DFT results

With rev-vdW-DF2, we obtain for the reaction CoH(PF3)2* → Co(PF3)2* + H* on Al/Co-terminated CoAl(110) (remark: this method puts whole depositions too far uphill) a ΔE_rxn (species adsorbed separately) of -0.26 eV.
With ωB97M-V/SMD//B3LYP-D4, we obtain for the first intermediate in the aqueous cleavage of the Ge-H bond of Ge(GeH3)F2-H (a cluster model of germanium) by F⁻ (3 further explicit waters, etchant at 1 mol/L, associative path; at this point: adduct) a Wiberg bond index (WBI) for the Ge-H bond to the departing group of 0.91, an IAO charge on the central Ge atom of 1.14 e and a net atomic charge of the leaving H from IAO population analysis of -0.10 e.
Calculations on an In atom (neighbours O at 2.05, 2.13, 2.13, 2.19 and 2.22 Å; nearest metal In at 3.06 Å; 4.76 Å from the defect) at an O vacancy (charge +1; the missing O was bonded to 1 In and 2 Ga; nearest metals In at 2.1 Å, Ga at 2.2 Å, Ga at 2.4 Å, Ga at 3.2 Å and In at 3.8 Å) in amorphous In-Ga-Zn-O (In:Ga:Zn = 3:2:1) with LAK on r2SCAN geometries (remark: a learned potential made the glass; this form is never the stable one in HSE06) yield a s-like net spin within the atom's PAW radius of 0.002 electrons, a p-orbital spin population in the atom's PAW sphere of 0.001 electrons and a d-orbital spin population in the atom's PAW sphere of 0.000 electrons.
Calculations on the krypton–silver neutral-atom pair in isolation (unrestricted formalism, lowest electronic state obtained) with scalar-relativistic Hartree-Fock (remark: unlike r2SCAN's) yield a net number of unpaired electrons at 0.4 Å of 3.